Formula; Symmetry; System; Functional; Remark; Result
Si(100)-(2×1) surface with every surface dimer terminated by one F per atom; -; "etch step (*Ge)2SiF2 + F2(g) → (*Ge)SiF3 + *GeF (F2 breaking the Si-Ge back bond; once the site has reacted with 1 F2; Ge in place of three of the site's Si neighbours), lateral cell area of 1.18 nm²"; RPBE//r2SCAN+rVV10; "not checked against measurements; a ligand bridges two atoms, which the equation doesn't show"; ΔE from the separated reactants to the product -5.86 eV
amorphous InGaZnO4 with a surface OH density of 6.9 nm⁻²; -; "Cl atom (bonded to In of the surface; accepting an H bond from O) of reacted SiMe3Cl (split into C3H9Si (on O) and Cl (on In)), adsorbed at a surface density of 0.86 × 10¹⁴ per cm²"; HSE06 ΔSCF on r2SCAN+rVV10 geometries; "its lab check passed, but had no case like this; one small patch, and a learned potential made the glass; the surface is metastable, as it has a lower form; other products may be lower"; Cl 2p3/2 core-level binding energy (CLBE, from the surface's pre-adsorption vacuum level, aligned to one measured peak) 203.61 eV
m-phase ZrO2 with P21/c symmetry; -; polar-phase (111) in-plane lattice, ε∥ = +2%, this phase in its lowest-energy epitaxial orientation; r2SCAN+rVV10; -; "mean Born dynamical charge of Zr 5.32 e; mean Born dynamical charge of O -2.66 e"
atomic Mo adsorbed on Mo(321) precovered with 7.2 Cl per nm²; -; 1.11 nm² cell; RPBE//rev-vdW-DF2; the same calculation in rev-vdW-DF2 missed its lab check on clean surfaces; "formation energy with solid elemental Mo as reference 0.60 eV; ΔΔE_ads vs. clean surface (positive = weaker binding) 0.10 eV"
reaction Ru(chd)* → Ru* + chd* on Al-terminated RuAl(100); -; chd: 1,3-cyclohexadiene; RPBE//rev-vdW-DF2; only an estimate, as no saddle converged; intrinsic activation energy of the surface step, from the adsorbed reactant 1.76 eV
quartz (silica); P3_221, No. 154; F_O-As_Si associate, charge -1, spin 1/2, about C1 symmetry, nucleus: Si with 4 O at 1.60 to 1.63 Å, 3.0 Å from the atom with the most spin; r2SCAN on HSE06 geometries; "this charge is never the stable one; the isotropic part lacks core polarization"; "isotropic part of the ²⁹Si hyperfine tensor -11.1 MHz; ²⁹Si anisotropic hyperfine parameter b (with A∥ = a + 2b) -1.04 MHz"
monoclinic HfO2; P21/c; F on O's site next to interstitial H, on the O site with 3 Hf neighbours at a mean 2.08 Å, net spin 1 μB at charge -1 and 0 μB at charge -2, in a metastable form at charge -2; r²SCAN; "one charge is never the lowest (negative U); one charge would lose its carrier to a band; from an extrapolated curve; such barriers missed their lab check, and real ones can be far lower"; Eb (Marcus), electron capture, q = -1 0.32 eV
wurtzite AlN containing 41.7 at.% scandium relative to total cations; -; σ = 0, single SQS configuration, Al28Sc20N48; PBEsol; -; "ε⊥(0) relative to c at fixed strain 10.35; c-axis static dielectric constant, strain-clamped 15.42"
gaseous MoH2F3; -; name: trifluorodihydridomolybdenum; CCSD(T)//ωB97X-D3(BJ); "not checked against measurements; spin-contaminated"; vertical electron affinity 1.00 eV
the reaction cyclo[C(C(CH)(CH3))CHCHC(CH3)(O)CHCH]* + O* → cyclo[C(C(CH)(CH3))CCHC(CH3)(O)CHCH]* + OH* on Ru(10-11); -; -; harmonic transition-state theory on RPBE//rev-vdW-DF2; -; "log10 of the forward reaction rate per site in s⁻¹ at unit coverages and 200 °C -3.2; log10 of the forward reaction rate per site in s⁻¹ at unit coverages and 300 °C -0.4; log10 of the forward reaction rate per site in s⁻¹ at unit coverages and 400 °C 1.6; log10 kb (s⁻¹ per site, unit coverages) at 300 °C 0.0"
OH⁻ attack in aqueous solution that breaks the Si–Si bond of SiF-Si below the dimer of a nine-atom Si(100) cluster passivated with hydrogen; -; 1 M etchant, 3 more waters treated explicitly, associative channel; LC-ωPBE-D3(BJ)/SMD//B3LYP-D4; this method missed its lab check; "reactant-complex free energy at 25 °C, referenced to the free reactants 36.8 kJ/mol; ΔG at 25 °C from the separated reactants to the first transition state (Si–O bond formation with hydrogen transfer) 43.6 kJ/mol; Gibbs energy change from the separated reactants to the first intermediate (adduct) at 25 °C -15.4 kJ/mol; Gibbs free energy of TS2 (Si–Si bond cleavage) relative to the separated reactants at 25 °C 19.0 kJ/mol; free energy of intermediate 2, with the bond cleaved and a new group on the centre, relative to the isolated reactants at 25 °C 11.8 kJ/mol; Gibbs free energy change at 25 °C from the isolated reactants to the third transition state (transfer of hydrogen) 13.8 kJ/mol"
interstitial H in a non-crystalline In-Ga-Zn mixed oxide (In:Ga:Zn = 3:2:1 by moles of metal); -; model 8 (174 atoms/cell); r2SCAN + transition-state theory; "a learned potential made the glass; the activation energy is too high, to judge by measurements"; "defect diffusivity at 100 °C in charge state +1, as log10(D in cm²/s) -15.8; defect diffusivity at 200 °C in charge state +1, as log10(D in cm²/s) -12.7; defect diffusivity at 300 °C in charge state +1, as log10(D in cm²/s) -10.8; defect diffusivity at 400 °C in charge state +1, as log10(D in cm²/s) -9.5"
O vacancy with added N near the interface of monoclinic HfO2(001) on amorphous SiO2; -; 0.2 Å from interface 1, on the monoclinic HfO2 side; r²SCAN; "one site in one model; a metastable level in HSE06; the same calculation in HSE06 missed its lab check"; CTL (0/-1) relative to the m-HfO2 VBM 1.44 eV
gaseous P(SH)⁺; -; doublet, cation of: (sulfanyl)phosphorus; ωB97X-D3(BJ); -; zero-point energy 0.252 eV
isolated neutral Ag–I diatomic system; -; ΔE = E_pair − ΣE_atom, lowest electronic state identified; scalar-relativistic r2SCAN; not checked against measurements; interaction energy ΔE_int at 2.4 Å -2.577 eV
YPd3S4; Pm-3n; r2SCAN structure; PBEsol + Boltzmann transport with a constant mean free path; "the same calculation in r2SCAN missed its lab check; the mean Hall coefficient's sign depends on the scattering that is assumed"; "apparent carrier density 1/(e·abs(⟨RH⟩)) at 295 K 13.1 ×10²² cm⁻³; μH/λ at 295 K (mean free path λ in nm) 0.184 cm²/Vs"